1. Zr₅B₈Sb₂ (space group No. 187): r²SCAN V/N 13.8 Å^3/atom
2. CsPd₄S₂ (space group No. 65): r²SCAN V/N 20.8 Å^3/atom
3. Ac3GeS2 (space group C2/c): r²SCAN V/N 30.9 Å^3/atom
4. ZrTi₅N₆ (space group No. 12): r²SCAN V/N 9.9 Å^3/atom
5. ZrSnGe (space group No. 129): r²SCAN V/N 21.4 Å^3/atom
6. scandium chromite (space group No. 148): HSE V/N 10.6 Å^3/atom
7. PbTi₃O₇ (space group No. 15): r²SCAN V/N 12.0 Å^3/atom
8. As₂Se₂S (space group No. 11): r2SCAN+rVV10 V/N 24.2 Å^3/atom
9. titanium diphosphate (space group No. 2): r2SCAN+rVV10 V/N 12.8 Å^3/atom
10. CsRh₁₀Al₈Te₂ (space group No. 123): r²SCAN V/N 16.8 Å^3/atom
11. TlTa₈W₆Si₁₄N₃₅ (space group No. 174): r²SCAN V/N 12.2 Å^3/atom
12. LiP₃H₂ (space group No. 9): r²SCAN V/N 17.1 Å^3/atom